Calculated properties

Mg solute occupying a host-atom site in the Σ5 (310)/[001] symmetric tilt GB of fcc Cu (one Mg atom per 0.20 nm² of boundary, pulled along its normal at 0 K with the lateral lattice held, 40-site bicrystal 3.6 Å across at its narrowest with boundaries 12 Å apart, strain counted from the clean bicrystal's length, tension positive) was studied in PBEsol (remark: not fully relaxed), where its σnn(ε = 21%) equals 11.3 GPa, its σnn(ε = 24%) equals 11.4 GPa and its σnn(ε = 27%) equals 11.1 GPa.
Within RPBE, a perfect crystal of hcp Ru (pulled normal to (10-13) at 0 K with the lateral lattice held and no shear, in its smallest cell, which allows no slip, tension positive) is found to have a σnn(ε = 13.5%) of 34.1 GPa, a σnn(ε = 15%) of 32.5 GPa, a σnn(ε = 18%) of 30.5 GPa and a σnn(ε = 21%) of 29.2 GPa.
a perfect crystal of fcc Ag (pulled normal to (111) at 0 K with the lateral lattice held and no shear, in its smallest cell, which allows no slip, tension positive) was studied in r2SCAN, where its σnn(ε = 30%) equals 11.0 GPa.